Simulation summary

Sn$_{2}$Zn$_{2}$Mg$_{2}$Ca (R-3m) | r²SCAN | DOS at E$_{F}$ with SOC: 0.18 per eV per atom
CaTiTaIr2 (I-4m2) | r²SCAN | DOS at E$_{F}$ with SOC: 0.61 per eV per atom | binding energy per atom relative to free atoms (SOC included): 6.12 eV atom⁻¹
Pt$_{9}$PdFe$_{2}$ (P4/mmm) | r²SCAN | DOS at E$_{F}$ with SOC: 0.75 per eV per atom
Ni5Sb (Cmmm) | r²SCAN | DOS at E$_{F}$ with SOC: 1.16 per eV per atom
PtPdFeMg (F-43m) | r²SCAN | DOS at E$_{F}$ with SOC: 0.71 per eV per atom
Zr$_{3}$Hf$_{4}$ScN$_{8}$ (R-3m) | r²SCAN | DOS at E$_{F}$ with SOC: 0.30 per eV per atom | binding energy per atom relative to free atoms (SOC included): 7.16 eV atom⁻¹
MnTeSe$_{4}$ (P2/m) | r2SCAN+rVV10 | DOS at E$_{F}$ with SOC: 0.27 per eV per atom
AsIF₃ (Pc) | r2SCAN+rVV10 | DOS at E$_{F}$ with SOC: 0.10 per eV per atom
Cu3Te2Se (Imm2) | r²SCAN | DOS at E$_{F}$ with SOC: 0.71 per eV per atom
BaSr3Ir (Cmcm) | r2SCAN+rVV10 | DOS at E$_{F}$ with SOC: 0.63 per eV per atom
Pd4Au2Zn3 (C2/m) | r²SCAN | DOS at E$_{F}$ with SOC: 0.32 per eV per atom
La3Bi2Te (P-3m1) | r2SCAN+rVV10 | DOS at E$_{F}$ with SOC: 0.37 per eV per atom
PtCuSr$_{2}$O$_{6}$ (R-3) | r²SCAN | DOS at E$_{F}$ with SOC: 0.58 per eV per atom
InSiPo (R-3m) | r2SCAN+rVV10 | DOS at E$_{F}$ with SOC: 0.007 per eV per atom
Ir$_{2}$Rh$_{3}$Fe$_{3}$ (Pmmm) | r²SCAN | DOS at E$_{F}$ with SOC: 0.76 per eV per atom | binding energy per atom relative to free atoms (SOC included): 5.41 eV atom⁻¹
CrW$_{4}$Ta$_{3}$ (P4/mmm) | r²SCAN | DOS at E$_{F}$ with SOC: 0.45 per eV per atom | binding energy per atom relative to free atoms (SOC included): 7.06 eV atom⁻¹
CuPtCa$_{2}$ (Amm2) | r²SCAN | DOS at E$_{F}$ with SOC: 0.35 per eV per atom | binding energy per atom relative to free atoms (SOC included): 3.89 eV atom⁻¹
In$_{2}$AuPd$_{2}$Mg$_{5}$ (P4/mbm) | r²SCAN | DOS at E$_{F}$ with SOC: 0.34 per eV per atom
TiSrSb$_{2}$ (R-3m) | r2SCAN+rVV10 | DOS at E$_{F}$ with SOC: 0.29 per eV per atom
BiSn$_{2}$In$_{2}$ (I4/mmm) | r2SCAN+rVV10 | DOS at E$_{F}$ with SOC: 0.49 per eV per atom
In$_{2}$Hf$_{6}$N (Fm-3m) | r²SCAN | DOS at E$_{F}$ with SOC: 0.97 per eV per atom
ZnPtIrMg (F-43m) | r²SCAN | DOS at E$_{F}$ with SOC: 0.28 per eV per atom | binding energy per atom relative to free atoms (SOC included): 4.17 eV atom⁻¹
LaAu2GaAl (P4/nmm) | r²SCAN | DOS at E$_{F}$ with SOC: 0.52 per eV per atom
Cu2AuSi (Pnma) | r²SCAN | DOS at E$_{F}$ with SOC: 0.35 per eV per atom